Computed values

| Crystal | Space group | Case | Method | Near-Fermi-level density of states (DOS, window half-width ≈ 0.4 eV) [states/eV per atom] |
|---|---|---|---|---|
| SnCd4S3Te2 | Cm, #8 | neutral vacancy on the tellurium sublattice (next to 3 Cd and 3 Sn), supercell of 30 atoms | DFT-HSE06 | 0.131 |
| CaPt3P | C2/m | neutral Pt vacancy (12-fold site), 30-atom cell | r2SCAN+SOC | 0.354 |
| Al5Cu3Ir2 | C2/m, #12 | neutral iridium self-interstitial, supercell of 30 atoms | v2-sregTM | 0.327 |
| InPt2Ca | P63/mmc, #194 | substitutional cadmium impurity at the calcium site, 1 of 8 replaced | DFT-HSE06 | 0.333 |